DFT results

amorphous In-Ga-O with In:Ga = 1:5, Ga atom (bonded to 5 O; 3.57 Å from the defect) at an O vacancy with one H 2.8 Å away (charge -1; as H on metal; the missing O was bonded to 3 Ga; the metals nearest to the vacant site are Ga at 1.5 Å, Ga at 1.7 Å, Ga at 2.2 Å, Ga at 3.2 Å and Ga at 3.3 Å) / LAK on r²SCAN geometries (remark: such values missed their lab check; a learned potential made the glass; metals trap two of the electrons, and in HSE06 such forms are almost never as stable as charge +1) / quadrupole coupling C_Q of ⁷¹Ga -21.3 MHz
amorphous In-Ga oxide (In:Ga = 2:1), Ga atom (bonded to 5 O; 3.97 Å from the defect) at an O vacancy holding one H (charge +1; as H on metal; the missing O was bonded to 2 In and 2 Ga; nearest metals Ga at 1.8 Å, In at 2.2 Å, Ga at 2.3 Å, In at 2.4 Å and Ga at 3.4 Å) / DFT-r2SCAN (remark: such values missed their lab check; a learned potential made the glass; the structure isn't a minimum in HSE06) / quadrupole coupling C_Q of ⁷¹Ga 12.7 MHz / field-gradient asymmetry η 0.52
amorphous In-Ga-Zn oxide (In:Ga:Zn = 2:3:1), Ga atom (neighbours O at 1.84, 1.85 and 1.86 Å; H at 1.56 Å; nearest metal Ga at 3.13 Å; 1.56 Å from the defect) at an O vacancy holding two H (charge 0; as two H on metals; the missing O was bonded to 1 In and 2 Ga; nearest metals Ga at 2.0 Å, In at 2.1 Å, Ga at 2.5 Å, In at 3.0 Å and Ga at 3.4 Å) / LAK on r²SCAN geometries (remark: such values missed their lab check; a learned potential made the glass) / quadrupole coupling C_Q of ⁷¹Ga 17.0 MHz / field-gradient asymmetry η 0.87
In-Ga-Zn oxide (amorphous, 3:1:1 metal atomic ratio), Ga atom (bonded to 5 O at 1.84 to 2.02 Å), defect-free, melt-quenched sample 8 / HSE06 on r²SCAN geometries (remark: such values missed their lab check; a learned potential made the glass) / quadrupole coupling C_Q of ⁷¹Ga 13.2 MHz
amorphous Ga-Zn oxide (Ga:Zn = 2:1), Ga atom (bonded to 6 O; to 5 O without the defect; 3.68 Å from the defect) at an O vacancy (charge +2; the missing O was bonded to 2 Ga and 1 Zn; nearest metals Zn at 1.7 Å, Ga at 2.2 Å, Ga at 2.6 Å, Ga at 3.1 Å and Zn at 3.1 Å) / LAK on r²SCAN geometries (remark: such values missed their lab check; a learned potential made the glass; includes a lasting rearrangement of the glass) / quadrupole coupling C_Q of ⁷¹Ga 26.5 MHz
amorphous Ga-Zn-O with Ga:Zn = 5:1, Ga atom (neighbours O at 1.83, 1.84 and 1.93 Å; H at 1.55 Å; nearest metal Zn at 2.97 Å; 1.55 Å from the defect) at an O vacancy holding one H (charge -1; as H on metal; the missing O was bonded to 3 Ga; nearest metals Ga at 1.6 Å, Ga at 2.1 Å, Ga at 2.2 Å, Zn at 3.2 Å and Ga at 3.6 Å) / HSE06 on r²SCAN geometries (remark: such values missed their lab check; a learned potential made the glass; metals trap two of the electrons) / quadrupole coupling C_Q of ⁷¹Ga -21.9 MHz / field-gradient asymmetry η 0.87
In-Ga-Zn oxide (amorphous, 2:1:3 metal atomic ratio), Ga atom (neighbours O at 1.81, 1.88, 2.14 and 2.14 Å; H at 1.65 Å; nearest metal Zn at 2.94 Å; 1.65 Å from the defect) at an O vacancy holding one H (charge +1; as H on metal; the missing O was bonded to 2 In, 1 Ga and 1 Zn; nearest metals Ga at 1.7 Å, In at 2.2 Å, In at 2.5 Å, Zn at 2.5 Å and Ga at 3.2 Å) / DFT-r2SCAN (remark: such values missed their lab check; a learned potential made the glass) / quadrupole coupling C_Q of ⁷¹Ga -27.6 MHz / field-gradient asymmetry η 0.64
amorphous In-Ga-O with In:Ga = 1:2, Ga atom (neighbours O at 1.82, 1.86 and 1.86 Å; H at 1.61 Å; nearest metal Ga at 3.02 Å; 1.61 Å from the defect) at an O vacancy holding one H (charge -1; as H on metal; the missing O was bonded to 3 Ga; nearest metals Ga at 1.9 Å, Ga at 2.1 Å, Ga at 2.4 Å, Ga at 2.7 Å and Ga at 3.4 Å) / HSE06 on r²SCAN geometries (remark: such values missed their lab check; a learned potential made the glass; it may ionize in a larger cell; metals trap two of the electrons, and in HSE06 such forms are almost never as stable as charge +1) / quadrupole coupling C_Q of ⁷¹Ga 12.7 MHz / field-gradient asymmetry η 0.78